First-principles data

Calculations on a surface Mg atom (bonded to 5 O, and to N of the adsorbate; 0.1 Å above the adsorbate-free surface's top heavy atom; Mg-O 2.07 to 2.22 Å, Mg-adsorbate N 2.18 Å; one of 2 alike) beside intact adsorbed W(NtBu)2(NMe2)2 on clean MgO(100) (coverage 0.57 per nm²) with r2SCAN ΔSCF on r2SCAN+rVV10 geometries (remark: its lab check passed, but had no case like this; its calibration, in a metal, may not carry over) yield a Mg 2p3/2 binding energy (referenced to the vacuum level of the adsorbate-free surface, calibrated to one measured line) of 53.31 eV.